First-principles data

[DFT-r2SCAN] Ba2AgTeO6(101) surface [I4/m], outermost layer O, subsurface Ba, O and O, from the bulk band edges: ionization energy = 5.46 eV